{"formula": "CuZn2GaSe4", "sg": "R3m", "case": "neutral missing Zn atom (site 2 of 2), supercell size: 32 atoms, reference: pure elements", "xc": "DFT-r2SCAN", "defect formation energy [eV]": 0.20}